Simulation summary

With r²SCAN+rVV10, we obtain for the reaction Si-O + CH3OH → Si-OCH3 + H-O of one molecule with one Si-O bond in amorphous-phase HfSiO$_{4}$ (at one 1.59 Å bond picked for a low product, with the attacked Si bonded to 4 O, and the leaving O to 1 Si and 1 Hf at an angle of 103° to the bond, before the molecule comes) (remark: a learned potential made the glass) a net charge on the attacked Si by Bader partitioning of 3.23 e and an AIM charge on the departing oxygen atom of -1.45 e.
With r²SCAN+rVV10, we obtain for the reaction Si-O + HCl → Si-Cl + H-O of one molecule with one Si-O bond in amorphous SiOₓ with x = 1.75 (modelled as Si40O70) (at one 1.65 Å bond picked for a low transition state, with the attacked Si bonded to 3 O and 1 Si, and the leaving O to 2 Si at an angle of 135° to the bond, before the molecule comes) (remark: the glass is a bond-switching model) a net charge on the attacked Si by Bader partitioning of 2.45 e and an AIM charge on the departing oxygen atom of -1.64 e.
With r²SCAN+rVV10, we obtain for the reaction Si-Si + H2 → Si-H + H-Si of one molecule with one Si-Si bond in Si-rich a-SiN:H with 13 at.% H (Si$_{52}$N$_{56}$H$_{16}$ model) (at one 2.37 Å bond picked for a low product, with the attacked Si bonded to 3 N and 1 Si, and the leaving Si to 3 N and 1 Si at angles of 98°, 98° and 117° to the bond, with the molecule beside it, before it reacts) (remark: the glass is a bond-switching model) a net charge on the attacked Si by Bader partitioning of 2.44 e, an AIM charge on the departing silicon atom of 2.12 e, a Bader effective charge of the attacking H atom from the molecule of -0.01 e and a net Bader charge on the transferring H of -0.01 e.
With r²SCAN+rVV10, we obtain for the reaction Si-H + HCl → Si-Cl + H2 of one molecule with one Si-H bond in hydrogenated amorphous silicon carbonitride (SiCN:H) with 21% H (modelled as Si46N32C26H28) (at one 1.49 Å bond picked as typical, with the attacked Si bonded to 1 H, 1 N and 2 C, and the leaving H to 1 Si, before the molecule comes) (remark: the glass is a bond-switching model) a net charge on the attacked Si by Bader partitioning of 2.77 e and an AIM charge on the departing hydrogen atom of -0.67 e.